Simulation summary

PBE+D3(BJ) gives a neutral vacancy on the N sublattice (site 4 of 8) in SiGe5N8 (Pm, no. 6) (28-atom cell, from the pure elements) (remark: doubtful: it includes the strain energy of another functional's geometry) a formation energy E_f of 2.63 eV.
GGA-PBE predicts that a neutral H interstitial in Ti (Fm-3m) (36-atom cell, from the pure elements) (remark: doubtful: it includes the strain energy of another functional's geometry) has a formation energy E_f of -0.61 eV.
PBE+D3 predicts that a neutral H interstitial in demicheleite-(Cl) (BiSCl) (Pnma) (24-atom cell, from the pure elements) (remark: doubtful: it includes the strain energy of another functional's geometry) has a formation energy E_f of 1.11 eV.
PET-MAD-S 1.6 (machine-learned potential) gives neutral interstitial Mg in LiCaMg2 intermetallic (P4/mmm, no. 123) (32-atom cell, from the pure elements) a formation energy E_f of 0.79 eV.
r²SCAN predicts that a neutral Si interstitial in SnSi3Ge4 (P-4m2) (32-atom cell, from the pure elements) has a formation energy E_f of 4.09 eV.
GGA-PBEsol predicts that a neutral vacancy on the O sublattice (next to 4 Cr) in a sheet of Cr3AlO4Cl4 (24-atom cell, from the pure elements) has a formation energy E_f of 4.74 eV.
PET-OMat-S (machine-learned potential) gives a neutral vacancy on the La sublattice in cubic Laves phase LaRu2 (24-atom cell, Ru-rich) a formation energy E_f of 3.09 eV.
PET-OMAD-S (machine-learned potential) predicts that a neutral vacancy on the Sc sublattice in scandium nitride (ScN) (I4/mmm, no. 139) (under -3% of biaxial strain in the (001) plane, 32-atom cell, N-rich) has a formation energy E_f of 5.50 eV.
r²SCAN predicts that a neutral vacancy on the Ba sublattice (site 1 of 2) in barium zirconium hafnium oxide (Ba3ZrHf2O9) (P4/mmm, no. 123) (30-atom cell, from the pure elements) (remark: doubtful: it includes the strain energy of another functional's geometry) has a formation energy E_f of 9.73 eV.
GGA-PBE gives a neutral N vacancy in InGaNAs (R3m) (under -1% of biaxial strain in the (0001) plane (on the ordered crystal's own axes), 28-atom cell, from the pure elements) a formation energy E_f of 1.03 eV.
r2SCAN+rVV10 gives a neutral Si-on-Ti antisite defect in TiSi2O6 (C2, no. 5) (36-atom cell, from the pure elements) a formation energy E_f of 0.54 eV.
MACE-MPA-0 (machine-learned potential) gives a neutral Ga vacancy (site 4 of 4) in InGaAs2 (Pm) (32-atom cell, from the pure elements) a formation energy E_f of 2.27 eV.
r²SCAN gives neutral B in an interstitial position in W (Im-3m, no. 229) (32-atom cell, from the pure elements) a formation energy E_f of 2.39 eV.
GGA-PBE predicts that a neutral C-on-Si antisite defect (site 1 of 2) in 4H-SiC (P63mc, no. 186) (32-atom cell, C-rich) has a formation energy E_f of 3.28 eV.
MACE-MPA-0 (machine-learned potential) gives a neutral Al-on-Cu antisite defect in MnCuAl4 intermetallic (I422, no. 97) (24-atom cell, from the pure elements) a formation energy E_f of 0.64 eV.
GGA-PBEsol predicts that a neutral vacancy on the Sc sublattice in scandium indium nitride (ScIn3N4) (Pm-3m, no. 221) (32-atom cell, from the pure elements) (remark: doubtful) has a formation energy E_f of 8.76 eV.